DFT results

1. α-cristobalite SiO2(101) with 4.9 single silanols per nm², reaction O-H* + Si2Cl6 + NMe3 → O-Si(SiCl3)Cl2* + NMe3·HCl (first ligand exchange; SiCl3 = trichlorosilyl), 1.63 nm² cell: HSE06-D3(BJ)//r²SCAN+rVV10 with a ωB97M-V cluster correction (remark: r2SCAN+rVV10 missed its lab check on barriers; a higher saddle may lie on the way; other bonds change too; the relay never takes the proton) Ea from an intermediate 1.38 eV, energy of the transition state with respect to the infinitely separated reactants -0.99 eV, activation barrier for the reverse reaction, starting from the adsorbed products 1.88 eV, overall kinetic barrier (largest E_later − E_earlier over all pairs of states, counting desorption) 1.51 eV